Simulation summary

ωB97M-V/SMD//B3LYP-D4 with no outer waters predicts that [Si(C3H2O4)2(OH)2]2- in aqueous media (octahedral, singlet, ligand bound by 4 carboxyl O; ligand, in any protonation state: malonate) has an intrinsic atomic orbital (IAO) charge of the Si atom of 1.81 e, a mean intrinsic atomic orbital charge per malonate ligand of -1.34 e, an average intrinsic atomic orbital (IAO) charge per OH ligand of -0.57 e and an IAO charge on the most positive H of 0.390 e.